Within GGA-PBEsol, Se solute occupying a host-atom site in the Σ5 (310)/[001] symmetric tilt GB of fcc Cu (one selenium atom for every 0.20 nm² of grain boundary, elongated normal to it at 0 K with transverse dimensions constrained, 40-site bicrystal of least width 3.6 Å, boundaries separated by 12 Å, strain based on the clean bicrystal's length, positive values tensile) (remark: not fully relaxed) is found to have a σ_nn(ε = 14.25%) of 8.7 GPa and a σ_nn(ε = 15%) of 8.5 GPa. the C interstitial at the Σ3 [1-10](111) symmetrical tilt boundary of bcc W (one carbon atom for every 0.17 nm² of grain boundary, elongated normal to it at 0 K with transverse dimensions constrained, 30-site bicrystal of least width 4.5 Å, boundaries separated by 14 Å, strain based on the clean bicrystal's length, positive values tensile) was studied in r2SCAN meta-GGA (remark: not fully relaxed; a rearranged structure's, as it has already given way in part), where its σ_nn(ε = 26.25%) equals 33.0 GPa and its σ_nn(ε = 27%) equals 31.6 GPa. Within GGA-PBEsol, a perfect crystal of bcc Mo (uniaxial extension normal to (321), 0 K, transverse dimensions held constant, no shearing, minimal periodic cell forbids slip, + = tension) is found to have a σ_nn(ε = 18%) of 40.5 GPa, a σ_nn(ε = 21%) of 42.6 GPa, a σ_nn(ε = 24%) of 44.0 GPa, a σ_nn(ε = 27%) of 44.9 GPa, a σ_nn(ε = 30%) of 45.4 GPa and a σ_nn(ε = 33%) of 45.6 GPa.